HSE06-D3(BJ)//r²SCAN+rVV10 gives the reaction [C2H3O2]* + CoCp2 → C5H5* + [C2H3O2]Co(C5H5) (CoCp2 = bis(cyclopentadienyl)cobalt) at a full inhibitor layer of acetic acid (bound by AcOH + OH* → C2H3O2* + H2O; 0.7 per nm²) on amorphous SiO$_2$ with a methylated surface, used as a model of SiOCH, having 2.8 Si-CH$_3$ and 1.4 OH per square nanometer (supercell area of 1.45 nm²) (remark: not checked against measurements; one patch of a glass that a learned potential made; the by-product is still bonded; the slab may have a lower form) a reaction energy (from the separated reactants to an intermediate that still holds the by-product) of 1.16 eV.
DFT-r2SCAN gives Sn at the Cu(111)/Ta$_2$N(0001) coincidence interface (trigonal Ta$_2$N, Ta-terminated) (energetically preferred site, 0.72 nm² of interface per solute atom, 13:9 surface cells matched at 13.9°, mismatch strain of -1.2% and -1.2% taken up by Ta$_2$N) (remark: an idealized interface, with no sites tried inside the Ta2N) a shortest Sn-Cu distance from the solute of 2.61 Å, a Bader charge of the Sn solute of 0.32 e and a Voronoi volume of the Sn solute of 13.0 Å³.
HSE06 ΔSCF on r²SCAN geometries gives an O atom (of a hydroxyl; neighbours In at 2.11 Å (which has 5 O), Zn at 2.12 Å (4 O), Zn at 2.42 Å (5 O); H at 0.985 Å; 0.99 Å from the defect) at interstitial H (charge -1; as a hydroxyl; nearest metals Zn at 2.3 Å, Ga at 2.5 Å, In at 2.5 Å, Zn at 2.7 Å and Ga at 2.8 Å) in amorphous oxide with a metal composition of In:Ga:Zn = 4:1:1 (remark: a learned potential made the glass; it may ionize in a larger cell; metals trap two of the electrons, and in HSE06 such forms are almost never as stable as charge +1; without the cell's charged background, about 0.2 eV higher per unit of positive charge) a core-level O 1s binding-energy shift (relative to its element's mean in the defect-free film) of 0.75 eV.
CCSD(T)//ωB97X-D3(BJ) predicts that the gas-phase dissociative electron attachment e⁻ + ZnMe(iPr) → Zn(iPr)⁻ + CH3 (remark: not checked against measurements) has a thermochemical threshold energy at 0 K of 2.25 eV.
r²SCAN ΔSCF on r²SCAN+rVV10 geometries gives a surface Hf atom (bonded to 6 O, and to O of the adsorbate; 1.6 Å below the adsorbate-free surface's top heavy atom) beside the adsorbed product of the step Ru(chd)(CO)3 → Ru(chd)(CO)2* + CO (chd = 1,3-cyclohexadiene) on hydroxylated monoclinic HfO2(-111), with 2.3 terminal OH and 2.3 bridging OH per nm² (coverage 0.76 per nm²) (remark: its lab check passed, but had no case like this; the product may have lower forms; less sure for a transition metal in a compound) a core-level Hf 4f7/2 binding-energy shift (relative to the substrate's own line) of 0.31 eV, an initial-state part of the Hf 4f7/2 shift (relative to the substrate's own line) of 0.27 eV and a final-state (screening) part of the Hf 4f7/2 shift (relative to the substrate's own line) of 0.04 eV.
DFT-r2SCAN predicts that an In atom (neighbours O at 2.08, 2.13, 2.27, 2.29 and 2.32 Å; H at 1.95 Å; nearest metal Zn at 3.18 Å; 1.95 Å from the defect) at an O vacancy holding one H (charge +1; as H on metal; the missing O was bonded to 4 In; nearest metals In at 2.1 Å, In at 2.3 Å, In at 2.3 Å, In at 2.5 Å and Ga at 3.5 Å) in amorphous In-Ga-Zn oxide (In:Ga:Zn = 3:1:2) (remark: not checked against measurements; a learned potential made the glass; without the cell's charged background, about 0.2 eV higher per unit of positive charge; with the core hole its sign may differ) has an initial-state In 1s binding-energy shift (relative to its element's mean in the defect-free film) of 0.45 eV and an initial-state In 1s binding-energy shift (relative to the same atom without the defect) of 0.35 eV.
scalar-relativistic Hartree-Fock predicts that a free pair of neutral arsenic and mercury atoms (lowest state identified, atoms colliding head-on, vs. initial relative kinetic energy) (remark: not checked against measurements) has a distance of closest approach (at 1 eV) of 2.383 Å, a distance of closest approach (at 3 eV) of 2.068 Å, a distance of closest approach (at 10 eV) of 1.742 Å, a distance of closest approach (at 30 eV) of 1.461 Å, a distance of closest approach (at 100 eV) of 1.177 Å and a distance of closest approach (at 300 eV) of 0.938 Å.
HISS gives molybdenum replacing silicon ($\mathrm{Mo_{Si}}$) in 4H-SiC (k configuration on the Si sublattice, M(q = 0) = 2 μ_B, M(q = -1) = 3 μ_B) (remark: the spin is unsure; such barriers missed their lab check, and real ones can be far lower) a classical capture barrier from the configuration-coordinate curves (electron capture at charge 0) of 0.00 eV and a Marcus capture barrier (electron capture at charge 0) of 0.00 eV.
DFT-r2SCAN gives a Zn atom (bonded to 4 O; to 5 O without the defect; 3.64 Å from the defect) at an O vacancy (charge 0; the missing O was bonded to 3 In and 2 Zn; nearest metals In at 1.5 Å, Zn at 2.2 Å, Zn at 2.3 Å, In at 2.6 Å and In at 2.6 Å) in amorphous In-Zn oxide (In:Zn = 1:5) (remark: such values missed their lab check; a learned potential made the glass) a quadrupole coupling C_Q of ⁶⁷Zn of 26.7 MHz and a field-gradient asymmetry η of 0.67.
r²SCAN+rVV10 predicts that MoCl5 adsorbed on a full inhibitor layer of methanethiol (bound by MeSH + OH* → CH3S* + H2O; 4.5 per nm²), less one molecule per cell, on a-Al$_2$O$_3$ with an OH site density of 7.2 sites/nm² (supercell area of 1.11 nm²) (remark: not checked against measurements; includes a rearrangement of the surface; one patch of a glass that a learned potential made; the slab has a lower form) has a molecular adsorption energy (negative if bound) of -1.69 eV.
r²SCAN on r²SCAN+rVV10 geometries predicts that a surface Si atom (bonded to 4 Ni and Si, and to O of the adsorbate; 0.1 Å above the adsorbate-free surface's top heavy atom; one of 2 alike) beside reacted O2 (split into 2 × O (on Si)) on bare NiSi(010), in the setting Pnma, whose b is the shortest axis (coverage 0.89 per nm²) (remark: the thin slab distorts; the surface is metastable, as it has a lower form; other products may be lower) has a Bader charge of Si (ground state) of 1.10 e and a Bader charge of Si (with the core hole, counting its charge) of 0.40 e.
transition-state theory on optB88-vdW//r²SCAN+rVV10 gives tris(acetylacetonato)ruthenium adsorbed on a-MoO$_3$ surface (4.1 OH nm⁻²) representing the native oxide of molybdenum (surface cell area 1.46 nm², p = 10 Pa) (remark: not checked against measurements; an electron probably moves on adsorption; one patch of a glass that a learned potential made; the adsorbed molecule is an ion) a log10 of the equilibrium fractional coverage by the intact molecule, ignoring reactions (250 °C) of 0.0.
r²SCAN+rVV10 predicts that the reaction RuO4 → RuO4* (in which the surface's Si-N bond parts) at a full inhibitor layer of hexafluoroacetylacetone (enol) (bound by Hhfac + NH2* → C5HO2F6* + NH3; 1.7 per nm²), less one molecule per cell, on amorphous Si$_3$N$_4$ with surface densities of 4.3 NH$_2$ and 4.3 NH per nm² (supercell area of 1.16 nm²) (remark: not checked against measurements; a structure isn't fully relaxed; from a constrained structure, not a true saddle; its edge-sharing tetrahedra may be unusually reactive; one patch of a glass that a learned potential made; the slab has a lower form) has a transition-state energy (relative to the separated reactants) of 2.43 eV, an activation barrier (from the adsorbed state) of 3.21 eV and a shift of the transition-state energy by the inhibitor (inhibited less uninhibited surface, each at its best site) of 2.02 eV.
r²SCAN-D4//PBE0-D3(BJ) predicts that the gas-phase reaction WCl5(NEt2) → WCl5 + NEt2 (remark: not checked against measurements; spin-orbit coupling is treated only roughly) has a bond dissociation enthalpy at 298 K of 205.4 kJ/mol.
rev-vdW-DF2 predicts that inward diffusion of O at the Ru/Si-terminated CsCl-type RuSi(110) surface (O areal density 1.4 nm⁻², from the energetically preferred site in the top 2.15 Å to that 2.15–4.3 Å below the surface) (remark: not checked against measurements) has an overall barrier (without zero-point energy) of 0.84 eV, a zero-point correction to the barrier of -0.02 eV and a rate prefactor (300 °C) of 6.9e+12 s⁻¹.
DFT-r2SCAN predicts that Mo at the coincidence boundary between Ru (0001) and trigonal α-quartz SiO$_2$ (0001) terminated by O (energetically preferred site, 0.82 nm² of interface per solute atom, 13:4 surface cells matched at 13.9°, mismatch strain of -0.9% and -0.9% taken up by SiO$_2$) (remark: an idealized interface, with no sites tried inside the SiO2) has a shortest Mo-O distance from the solute of 2.06 Å, a shortest Mo-Ru distance from the solute of 2.55 Å, a Bader charge of the Mo solute of 1.21 e and a Voronoi volume of the Mo solute of 13.7 Å³.